At the DFT (r2SCAN) level, Co₄Au₂Si₇ in C2/m, no. 12 shows a CIELAB lightness L* of 73, a CIELAB a* of 4, a CIELAB yellow-blue coordinate b* of 4 and a C* of 5.

At the DFT (r2SCAN) level, SrPt2CuGa in I-4m2 shows a CIELAB lightness L* of 76, a CIELAB a* of 0.00, a CIELAB yellow-blue coordinate b* of -1 and a C* of 1.

According to DFT (r2SCAN), Rh₂HfAl in I4/mmm, no. 139 has a CIELAB lightness L* of 73, a CIELAB a* of 4, a CIELAB yellow-blue coordinate b* of 9 and a C* of 10.

According to DFT (r2SCAN), Pd3SbO8 in R-3m has a CIELAB lightness L* of 61, a CIELAB a* of -1, a CIELAB yellow-blue coordinate b* of -2 and a C* of 2.

According to DFT (r2SCAN), CePd2Al2 in P4/nmm has a CIELAB lightness L* of 84, a CIELAB a* of -4, a CIELAB yellow-blue coordinate b* of 14 and a C* of 15.

At the DFT (r2SCAN) level, LuScIn in P6₃/mmc, no. 194 shows a CIELAB lightness L* of 76, a CIELAB a* of 1, a CIELAB yellow-blue coordinate b* of 7 and a C* of 7.

At the r2SCAN+rVV10 level, Cs₃Sn₄Cl₁₂ in Im-3m, no. 229 shows a CIELAB lightness L* of 43, a CIELAB a* of -1, a CIELAB yellow-blue coordinate b* of -16 and a C* of 16.

According to DFT (r2SCAN), cubic Laves phase HfZn₂ has a CIELAB lightness L* of 79, a CIELAB a* of 0.00, a CIELAB yellow-blue coordinate b* of 12 and a C* of 12.

At the DFT (r2SCAN) level, Y₃RhC₄ in Immm, no. 71 shows a CIELAB lightness L* of 71, a CIELAB a* of 3, a CIELAB yellow-blue coordinate b* of 0.00 and a C* of 3.

According to DFT (r2SCAN), Nb₅GaSi₂ in I4/mcm, no. 140 has a CIELAB lightness L* of 76, a CIELAB a* of 1, a CIELAB yellow-blue coordinate b* of 1 and a C* of 1.

According to DFT (r2SCAN), Ba₃Nb₂O₅S₂ in I4/mmm, no. 139 has a CIELAB lightness L* of 34, a CIELAB a* of -5, a CIELAB yellow-blue coordinate b* of -16 and a C* of 17.

At the DFT (r2SCAN) level, Mg₄RhGa in C2/c, no. 15 shows a CIELAB lightness L* of 87, a CIELAB a* of 0.00, a CIELAB yellow-blue coordinate b* of 4 and a C* of 4.